compound; symmetry; case; functional; remark; result
a-ZrO₂ on a-Al₂O₃; -; "O atom (bonded to 3 Zr at 2.02 to 2.25 Å; 4.0 Å from the defect's centre; 4.8 Å into the amorphous ZrO2 from the interface) at interstitial H (charge -1; 2.0 Å into the amorphous ZrO2 from the interface) in a stack"; HSE06 ΔSCF; "atoms' shifts narrowly missed their lab check; one small model of the interface"; core-level O 1s binding-energy shift (relative to the same atom without the defect) -0.36 eV
hafnium zirconium oxide HfZrO₄; Pc; Sr substituting for Hf adjacent to Mg substituting for Hf, polar orthorhombic phase, Hf and Zr in alternate (001) planes, charge 0, atom: O with 1 O at 1.51 Å, 1 Mg at 1.99 Å, 1 Zr at 2.23 Å and 1 Sr at 2.90 Å, 2.0 Å from the defect; r²SCAN ΔSCF; such values missed their lab check; "core-level O 1s binding-energy shift (relative to the same site in the perfect crystal) 2.30 eV; core-level O 1s binding-energy shift (relative to the mean over O's sites in the perfect crystal) 2.08 eV; initial-state part of the O 1s shift (relative to the same site in the perfect crystal) 2.12 eV; final-state (screening) part of the O 1s shift (relative to the same site in the perfect crystal) 0.18 eV"
amorphous InGaZnO4 (cooled at 3 K/ps); -; "O atom (neighbours Zn at 1.94 Å (which has 4 O), Zn at 2.03 Å (4 O), Zn at 2.11 Å (4 O), In at 2.13 Å (6 O); 3.46 Å from the defect) at an O vacancy (charge +2; the missing O was bonded to 2 In and 2 Zn; nearest metals Zn at 2.1 Å, In at 2.2 Å, In at 2.3 Å, Zn at 2.5 Å and Ga at 2.7 Å)"; r²SCAN ΔSCF; "not checked against measurements; a learned potential made the glass; includes a lasting rearrangement of the glass; without the cell's charged background, about 0.2 eV higher per unit of positive charge"; core-level O 1s binding-energy shift (relative to its element's mean in the defect-free film) -0.24 eV
SiO₂ on Si₀.₇₅Ge₀.₂₅(110) biaxially strained to the Si lattice constant; -; "O atom (bonded to 1 P at 1.61 Å and 1 Si at 1.63 Å with an angle of 152°; bonded to the added P; 1.8 Å into the amorphous SiO2 from the interface) at a Si dangling bond (backed by two O and one Si) with P in place of the Si (charge 0; 1.5 Å into the amorphous SiO2 from the interface) in a stack"; HSE06 ΔSCF; "atoms' shifts narrowly missed their lab check; one small model of the interface"; core-level O 1s binding-energy shift (relative to the mean line inside the amorphous SiO2 without the defect) -0.59 eV
SiO₂-covered Si(001); -; "O atom (bonded to 2 Si at 1.61 to 1.62 Å with an angle of 138°; 3.8 Å from the defect's centre; 0.3 Å into the Si from the interface) at C on Si's site with added H (charge 0; spin moment 1 μB; 3.7 Å into the Si from the interface) in a stack"; HSE06 ΔSCF; "atoms' shifts narrowly missed their lab check; one small model of the interface; the mean of any spin-split line; includes this model's interface dipole"; core-level O 1s binding-energy shift (relative to the mean line inside the amorphous SiO2 without the defect) -1.00 eV
amorphous mixed oxide of indium, gallium and zinc in the atomic proportions 2:3:1; -; "O atom (neighbours Ga at 1.88 Å (which has 4 O), In at 2.13 Å (5 O), In at 2.17 Å (6 O); 2.78 Å from the defect) at an O vacancy (charge +2; the missing O was bonded to 2 In, 1 Ga and 1 Zn; nearest metals In at 2.0 Å, Zn at 2.0 Å, In at 2.4 Å, Ga at 2.6 Å and Ga at 3.6 Å)"; HSE06 ΔSCF on r²SCAN geometries; "not checked against measurements; a learned potential made the glass; without the cell's charged background, about 0.2 eV higher per unit of positive charge"; core-level O 1s binding-energy shift (relative to its element's mean in the defect-free film) -0.25 eV
silanol-terminated SiO₂ (α-cristobalite, (101) face) with 4.9 single ≡Si–OH sites per nm²; -; "O atom (in C4H9O2Sb; bonded to C and Sb; accepting an H bond from O; one of 2 alike) of the adsorbed product of the step O-Sb(OEt)2* + H → O-Sb(OEt)(OCHMe)* + H2 (earlier: Sb(OEt)3 binds at O-H and loses OEt as EtOH), 0.61 nm⁻² coverage"; PBEsol ΔSCF on r²SCAN+rVV10 geometries; "not checked against measurements; the product may have lower forms; less sure, as electrons probably drifted into a level that the hole pulls down"; core-level O 1s binding-energy shift (relative to O bonded to C and Sb in gaseous Sb(OEt)3) 0.21 eV
amorphous Hf0.5Zr0.5O2 on amorphous SiO2; -; "O atom (bonded to 1 Si at 1.61 Å and 1 Zr at 1.94 Å with an angle of 136°; 2.8 Å from the defect's centre; 0.4 Å into the amorphous SiO2 from the interface) at an O vacancy (charge 0; 0.3 Å into the amorphous Hf0.5Zr0.5O2 from the interface) in a stack"; HSE06 ΔSCF; "atoms' shifts narrowly missed their lab check; one small model of the interface; includes this model's interface dipole"; core-level O 1s binding-energy shift (relative to the mean line inside the amorphous Hf0.5Zr0.5O2 without the defect) 0.14 eV